First-principles data

C2H10Li2N2O8S2 (C2/c), electrons in the conduction band
functional: r2SCAN + SOC
900 K Seebeck coefficient when doped to 1e+18 carriers per cubic centimeter: -643 μV K⁻¹
900 K Seebeck coefficient when doped to 1e+19 carriers per cubic centimeter: -445 μV K⁻¹
900 K Seebeck coefficient when doped to 1e+20 carriers per cubic centimeter: -250 μV K⁻¹
900 K Seebeck coefficient when doped to 1e+21 carriers per cubic centimeter: -81 μV K⁻¹

NaTaN2 (R-3m), electrons in the conduction band
functional: HSE06 + SOC
900 K Seebeck coefficient when doped to 1e+18 carriers per cubic centimeter: -717 μV K⁻¹
900 K Seebeck coefficient when doped to 1e+19 carriers per cubic centimeter: -519 μV K⁻¹
900 K Seebeck coefficient when doped to 1e+20 carriers per cubic centimeter: -324 μV K⁻¹
900 K Seebeck coefficient when doped to 1e+21 carriers per cubic centimeter: -150 μV K⁻¹

Li2MgPb (Fm-3m), positive charge carriers (holes)
functional: HSE06 + SOC
900 K Seebeck coefficient when doped to 1e+18 carriers per cubic centimeter: 4 μV K⁻¹
900 K Seebeck coefficient when doped to 1e+19 carriers per cubic centimeter: 4 μV K⁻¹
900 K Seebeck coefficient when doped to 1e+20 carriers per cubic centimeter: 4 μV K⁻¹
900 K Seebeck coefficient when doped to 1e+21 carriers per cubic centimeter: 4 μV K⁻¹

Ba3Ti3O6(BO3)2 (P-62m), positive charge carriers (holes)
functional: HSE06 + SOC
remark: The holes are so heavy that they may hop rather than move in bands, which the calculation assumes
900 K Seebeck coefficient when doped to 1e+18 carriers per cubic centimeter: 842 μV K⁻¹
900 K Seebeck coefficient when doped to 1e+19 carriers per cubic centimeter: 644 μV K⁻¹
900 K Seebeck coefficient when doped to 1e+20 carriers per cubic centimeter: 445 μV K⁻¹
900 K Seebeck coefficient when doped to 1e+21 carriers per cubic centimeter: 246 μV K⁻¹

TlDyTe2 (R-3m), electrons in the conduction band
functional: hybrid DFT (HSE06)
900 K Seebeck coefficient when doped to 1e+18 carriers per cubic centimeter: -616 μV K⁻¹
900 K Seebeck coefficient when doped to 1e+19 carriers per cubic centimeter: -516 μV K⁻¹
900 K Seebeck coefficient when doped to 1e+20 carriers per cubic centimeter: -320 μV K⁻¹
900 K Seebeck coefficient when doped to 1e+21 carriers per cubic centimeter: -128 μV K⁻¹

YMoN3 (Ama2), positive charge carriers (holes)
functional: r2SCAN + SOC
remark: The undoped crystal's own electrons and holes change the coefficient by 10 μV/K or more up to 10¹⁸ per cm³ at 900 K, and the second set's often at heavier doping and lower temperature too. Those values hang on the gap, and on giving electrons and holes the same relaxation time. r2SCAN usually makes a gap too narrow. HSE06 gives these bands a gap of 1.98 eV
900 K Seebeck coefficient when doped to 1e+18 carriers per cubic centimeter: 728 μV K⁻¹
900 K Seebeck coefficient when doped to 1e+19 carriers per cubic centimeter: 583 μV K⁻¹
900 K Seebeck coefficient when doped to 1e+20 carriers per cubic centimeter: 385 μV K⁻¹
900 K Seebeck coefficient when doped to 1e+21 carriers per cubic centimeter: 186 μV K⁻¹

BiTaO4 (Pnc2), electrons in the conduction band
functional: r2SCAN + SOC
900 K Seebeck coefficient when doped to 1e+18 carriers per cubic centimeter: -772 μV K⁻¹
900 K Seebeck coefficient when doped to 1e+19 carriers per cubic centimeter: -574 μV K⁻¹
900 K Seebeck coefficient when doped to 1e+20 carriers per cubic centimeter: -376 μV K⁻¹
900 K Seebeck coefficient when doped to 1e+21 carriers per cubic centimeter: -184 μV K⁻¹

Pr(OH)3 (P63/m), electrons in the conduction band
functional: hybrid DFT (HSE06)
900 K Seebeck coefficient when doped to 1e+18 carriers per cubic centimeter: -567 μV K⁻¹
900 K Seebeck coefficient when doped to 1e+19 carriers per cubic centimeter: -370 μV K⁻¹
900 K Seebeck coefficient when doped to 1e+20 carriers per cubic centimeter: -184 μV K⁻¹
900 K Seebeck coefficient when doped to 1e+21 carriers per cubic centimeter: -52 μV K⁻¹

BaZnS2 (Pnma), positive charge carriers (holes)
functional: r2SCAN + SOC
900 K Seebeck coefficient when doped to 1e+18 carriers per cubic centimeter: 678 μV K⁻¹
900 K Seebeck coefficient when doped to 1e+19 carriers per cubic centimeter: 480 μV K⁻¹
900 K Seebeck coefficient when doped to 1e+20 carriers per cubic centimeter: 285 μV K⁻¹
900 K Seebeck coefficient when doped to 1e+21 carriers per cubic centimeter: 115 μV K⁻¹

Mg2Al2S5 (P-3m1), electrons
functional: HSE06 + SOC
900 K Seebeck coefficient when doped to 1e+18 carriers per cubic centimeter: -694 μV K⁻¹
900 K Seebeck coefficient when doped to 1e+19 carriers per cubic centimeter: -496 μV K⁻¹
900 K Seebeck coefficient when doped to 1e+20 carriers per cubic centimeter: -300 μV K⁻¹
900 K Seebeck coefficient when doped to 1e+21 carriers per cubic centimeter: -121 μV K⁻¹

ordered In1.5Ga0.5F3 (Fmmm), positive charge carriers (holes)
functional: HSE06 + SOC
900 K Seebeck coefficient when doped to 1e+18 carriers per cubic centimeter: 688 μV K⁻¹
900 K Seebeck coefficient when doped to 1e+19 carriers per cubic centimeter: 490 μV K⁻¹
900 K Seebeck coefficient when doped to 1e+20 carriers per cubic centimeter: 294 μV K⁻¹
900 K Seebeck coefficient when doped to 1e+21 carriers per cubic centimeter: 123 μV K⁻¹

SrZnOTe (P63mc), electrons in the conduction band
functional: r2SCAN + SOC
900 K Seebeck coefficient when doped to 1e+18 carriers per cubic centimeter: -514 μV K⁻¹
900 K Seebeck coefficient when doped to 1e+19 carriers per cubic centimeter: -327 μV K⁻¹
900 K Seebeck coefficient when doped to 1e+20 carriers per cubic centimeter: -207 μV K⁻¹
900 K Seebeck coefficient when doped to 1e+21 carriers per cubic centimeter: -129 μV K⁻¹

Sr2NI (R-3m), electrons in the conduction band
functional: HSE06 + SOC
900 K Seebeck coefficient when doped to 1e+18 carriers per cubic centimeter: -667 μV K⁻¹
900 K Seebeck coefficient when doped to 1e+19 carriers per cubic centimeter: -469 μV K⁻¹
900 K Seebeck coefficient when doped to 1e+20 carriers per cubic centimeter: -275 μV K⁻¹
900 K Seebeck coefficient when doped to 1e+21 carriers per cubic centimeter: -107 μV K⁻¹

Cs2Ni3Se4 (Fmmm), positive charge carriers (holes)
functional: HSE06 + SOC
900 K Seebeck coefficient when doped to 1e+18 carriers per cubic centimeter: 706 μV K⁻¹
900 K Seebeck coefficient when doped to 1e+19 carriers per cubic centimeter: 508 μV K⁻¹
900 K Seebeck coefficient when doped to 1e+20 carriers per cubic centimeter: 310 μV K⁻¹
900 K Seebeck coefficient when doped to 1e+21 carriers per cubic centimeter: 115 μV K⁻¹

cubic ZnZrF6, electrons in the conduction band
functional: r2SCAN + SOC
remark: The electrons are so heavy that they may hop rather than move in bands, which the calculation assumes
900 K Seebeck coefficient when doped to 1e+18 carriers per cubic centimeter: -922 μV K⁻¹
900 K Seebeck coefficient when doped to 1e+19 carriers per cubic centimeter: -724 μV K⁻¹
900 K Seebeck coefficient when doped to 1e+20 carriers per cubic centimeter: -525 μV K⁻¹
900 K Seebeck coefficient when doped to 1e+21 carriers per cubic centimeter: -326 μV K⁻¹

pyrochlore Sc2Si2O7 (Fd-3m), electrons in the conduction band
functional: r2SCAN + SOC
900 K Seebeck coefficient when doped to 1e+18 carriers per cubic centimeter: -920 μV K⁻¹
900 K Seebeck coefficient when doped to 1e+19 carriers per cubic centimeter: -722 μV K⁻¹
900 K Seebeck coefficient when doped to 1e+20 carriers per cubic centimeter: -523 μV K⁻¹
900 K Seebeck coefficient when doped to 1e+21 carriers per cubic centimeter: -325 μV K⁻¹